First-principles data

rhombohedral InAu5 (space group No. 155)
functional: SevenNet-l3i5 (machine-learned potential)
compression modulus: 117 GPa

WMoSe2Te2 (space group Cm)
functional: MACE-MPA-0+D3(BJ) (machine-learned potential)
compression modulus: 49 GPa

BaFeP (space group P4/nmm)
functional: PBEsol
compression modulus: 38 GPa

orthorhombic ordered Hf1.5Zr0.5Au2In (space group No. 38)
functional: MACE-MPA-0 (machine-learned potential)
compression modulus: 129 GPa

Mo3Sb (space group Pm-3n)
functional: SevenNet-0 (machine-learned potential)
compression modulus: 205 GPa

Ni2PtAuBi6 (space group Pm)
functional: PBEsol
compression modulus: 71 GPa

tetragonal FeMnCaSi2 (space group No. 119)
functional: PBEsol
compression modulus: 116 GPa

tetragonal RaLi2GeSe4 (space group No. 121)
functional: PET-MAD-S 1.6 (machine-learned potential)
compression modulus: 40 GPa

rhombohedral SrGeF6 (strontium hexafluorogermanate) (space group No. 166)
functional: PET-MAD-S 1.6 (machine-learned potential)
compression modulus: 66 GPa

rhombohedral IrKSe2 (space group No. 166)
functional: PBEsol
compression modulus: 61 GPa

monoclinic Mo8Nb2Hf (space group No. 12)
functional: MACE-MPA-0 (machine-learned potential)
compression modulus: 275 GPa

hexagonal Pb6Se5S (space group No. 189)
functional: PBEsol
compression modulus: 53 GPa